First-principles data

[HSE06+SOC] BaAlSiH (P3m1), holes: peak thermoelectric power factor per relaxation time at room temperature for a thermopower magnitude of 100 μV/K or more = 8.8 ×10¹⁰ W/(m K² s)
[DFT-r2SCAN] Li2TaO3 (Immm): nearest-neighbour Ta–O distance = 2.00 Å, nearest-neighbour Li–O distance = 2.02 Å
[r²SCAN+SOC] Bi3O3S (R-3) (remark: The undoped crystal's own electrons and holes change the coefficient by 10 μV/K or more up to 10²¹ per cm³ at 300 K, up to 10²¹ at 600 K and up to 10²¹ at 900 K, and the second set's often at heavier doping and lower temperature too. Those values hang on the overlap, and on giving electrons and holes the same relaxation time. r2SCAN can close a real gap. HSE06 gives these bands no gap): undoped Seebeck coefficient at room temperature in the density-of-states scattering model = -21 μV K⁻¹, undoped Seebeck coefficient at 600 K in the density-of-states scattering model = -5 μV K⁻¹, undoped Seebeck coefficient at 900 K in the density-of-states scattering model = 5 μV K⁻¹
[r²SCAN+rVV10] CaIn4SnS8 (R3m): vibrational Helmholtz free energy at 50 K = 31 meV/atom, vibrational Helmholtz free energy at 100 K = 26 meV/atom, vibrational Helmholtz free energy at 200 K = 6 meV/atom, vibrational Helmholtz free energy at 298 K = -26 meV/atom, vibrational Helmholtz free energy at 600 K = -164 meV/atom, vibrational Helmholtz free energy at 1000 K = -407 meV/atom